Simulation summary

compound, space group, system, theory, remark, result
monoclinic HfO₂, "P2₁/c, no. 14", "pair made of a Ba dopant on a Hf site and a W dopant on a Hf site, charge +1, spin 1/2, about C1 symmetry, nucleus: O with 1 O at 2.03 Å and 4 Hf at 2.15 to 2.79 Å, with the most spin", r2SCAN on HSE06 geometries, "a lower, rearranged state exists; in a test radical the isotropic part was over 25% off the all-electron value", a_iso(¹⁷O) -107 MHz; anisotropic part b of the ¹⁷O hyperfine interaction (A∥ = a_iso + 2b) -86.6 MHz
monoclinic ZrO₂, -, "pair made of a La dopant on a Zr site and a Ti dopant on a Zr site, charge 0, spin 1/2, about C1 symmetry, nucleus: O with 1 O at 2.16 Å and 3 Zr at 2.16 to 2.20 Å, with the most spin", DD-PBE0 on HSE06 geometries, "a lower, rearranged state exists", a_iso(¹⁷O) -59.0 MHz; anisotropic part b of the ¹⁷O hyperfine interaction (A∥ = a_iso + 2b) -99.0 MHz; ¹⁷O NQCC -9.44 MHz; spin density integrated over the atom's Voronoi cell 0.617 electrons
monoclinic Ga₂O₃, -, "pair made of a Fe dopant on a Ga site and an In dopant on a Ga site, charge 0, spin 5/2, on the Ga site with 6 O at a mean 2.00 Å and the Ga site with 6 O at a mean 2.00 Å, about C1 symmetry, nucleus: O with 2 Ga at 1.84 Å and 1 Fe at 1.97 Å, 1.97 Å from the atom with the most spin", r2SCAN on HSE06 geometries, in a test radical the isotropic part was over 25% off the all-electron value, a_iso(¹⁷O) -18.1 MHz; anisotropic part b of the ¹⁷O hyperfine interaction (A∥ = a_iso + 2b) -1.84 MHz
rocksalt MgO, -, "Hf dopant on a Mg site, charge +1, spin 1/2, about D4h symmetry, nucleus: O with 5 Mg at 2.07 to 2.14 Å and 1 Hf at 2.17 Å, 2.17 Å from the atom with the most spin, mean of 4 alike", r2SCAN on HSE06 geometries, in a test radical the isotropic part was over 25% off the all-electron value, a_iso(¹⁷O) -6.72 MHz; anisotropic part b of the ¹⁷O hyperfine interaction (A∥ = a_iso + 2b) -7.17 MHz
α-quartz GeO2, P3121, "Hf on Ge's site next to Hf on Ge's site, charge +1, spin 1/2, about C1 symmetry, nucleus: O with 2 Hf at 2.09 to 2.13 Å, with the most spin", r2SCAN on HSE06 geometries, "a lower, rearranged state exists; in a test radical the isotropic part was over 25% off the all-electron value", a_iso(¹⁷O) -90.5 MHz; anisotropic part b of the ¹⁷O hyperfine interaction (A∥ = a_iso + 2b) -117 MHz
HfZrO4, Pc, "N on O's site next to N on O's site, polar orthorhombic phase, Hf and Zr in alternate (001) planes, charge +1, spin 1/2, on the O site with 1 Hf and 2 Zr at a mean 2.11 Å and the O site with 1 Hf and 2 Zr at a mean 2.11 Å, about C1 symmetry, nucleus: O with 2 Zr at 2.11 to 2.34 Å and 2 Hf at 2.14 to 2.16 Å, 2.53 Å from the atom with the most spin", hybrid DFT (HSE06), -, a_iso(¹⁷O) -4.95 MHz; anisotropic part b of the ¹⁷O hyperfine interaction (A∥ = a_iso + 2b) -1.62 MHz; ¹⁷O NQCC -1.33 MHz; EFG asymmetry parameter η 0.79; spin density integrated over the atom's Voronoi cell 0.007 electrons; s contribution to the site's PAW-sphere spin magnetisation 0.001 electrons
Si2N2O, Cmc21, "Al on Si's site next to Al on Si's site, charge +1, spin 3/2, about C1 symmetry, nucleus: O with 2 Si at 1.61 to 1.65 Å, 4.16 Å from the atom with the most spin", r2SCAN on HSE06 geometries, in a test radical the isotropic part was over 25% off the all-electron value, a_iso(¹⁷O) -3.79 MHz; anisotropic part b of the ¹⁷O hyperfine interaction (A∥ = a_iso + 2b) -2.13 MHz
α-quartz SiO2, P3221, "Re on Si's site, charge 0, spin 1/2, about C2 symmetry, nucleus: O with 1 Si at 1.63 Å and 1 Re at 1.86 Å, 1.86 Å from the atom with the most spin, mean of 2 alike", DD-PBE0 on HSE06 geometries, -, a_iso(¹⁷O) -0.72 MHz; anisotropic part b of the ¹⁷O hyperfine interaction (A∥ = a_iso + 2b) -8.94 MHz; ¹⁷O NQCC -3.95 MHz; spin density integrated over the atom's Voronoi cell 0.051 electrons
α-Al₂O₃, "R3̄c, no. 167", "Pt dopant on an Al site, charge 0, spin 1/2, about C1 symmetry, nucleus: O with 3 Al at 1.87 to 2.04 Å and 1 Pt at 2.03 Å, 2.03 Å from the atom with the most spin", DD-PBE0 on HSE06 geometries, -, a_iso(¹⁷O) -13.7 MHz; anisotropic part b of the ¹⁷O hyperfine interaction (A∥ = a_iso + 2b) -3.64 MHz; ¹⁷O NQCC -4.31 MHz; spin density integrated over the atom's Voronoi cell 0.016 electrons
hexagonal La2O3, P-3m1, "Y on La's site next to interstitial O, charge -1, spin 1/2, about Cs symmetry, nucleus: O with 1 O at 2.09 Å and 5 La at 2.35 to 3.22 Å, 2.09 Å from the atom with the most spin", PBEsol on HSE06 geometries, this charge is never the stable one, a_iso(¹⁷O) -86.4 MHz; anisotropic part b of the ¹⁷O hyperfine interaction (A∥ = a_iso + 2b) -60.5 MHz; ¹⁷O NQCC -6.10 MHz; spin density integrated over the atom's Voronoi cell 0.403 electrons
rutile TiO2, P42/mnm, "Os on Ti's site, charge -1, spin 1/2, about C2h symmetry, nucleus: O with 3 Ti at 1.92 to 2.03 Å, 4.09 Å from the atom with the most spin, mean of 4 alike", hybrid DFT (HSE06), -, a_iso(¹⁷O) -0.33 MHz; anisotropic part b of the ¹⁷O hyperfine interaction (A∥ = a_iso + 2b) -0.26 MHz; spin density integrated over the atom's Voronoi cell 0.001 electrons; p-orbital spin population in the atom's PAW sphere 0.001 electrons
cubic Y₂O₃, -, "pair made of a F dopant on an O site and a Zr dopant on an Y site, charge -1, spin 1/2, on the Y site with 6 O at a mean 2.28 Å, about C1 symmetry, nucleus: O with 4 Y at 2.23 to 2.28 Å, 4.06 Å from the atom with the most spin", DD-PBE0 on HSE06 geometries, -, a_iso(¹⁷O) -14.6 MHz; anisotropic part b of the ¹⁷O hyperfine interaction (A∥ = a_iso + 2b) -3.39 MHz; ¹⁷O NQCC -0.83 MHz; spin density integrated over the atom's Voronoi cell 0.062 electrons